Computed values

Ge in Fd-3m, #227, ordered alloy with B substituting for 1 of 16 Ge atoms, neutral Ge15B cell of symmetry F-43m, in tension along [111], other stresses relaxed | r²SCAN | distance between the Ge-B neighbours that the load stretches most (at 12.5% tensile strain) 2.492 Å | distance between the Ge-B neighbours that the load stretches most (at 14.4% tensile strain) 2.671 Å | distance between the Ge-B neighbours that the load stretches most (at 15% tensile strain) 2.735 Å | distance between the Ge-B neighbours that the load stretches most (at 15.6% tensile strain) 2.849 Å | distance between the Ge-B neighbours that the load stretches most (at 16.2% tensile strain) 2.976 Å | distance between the Ge-B neighbours that the load stretches most (at 17.5% tensile strain) 3.185 Å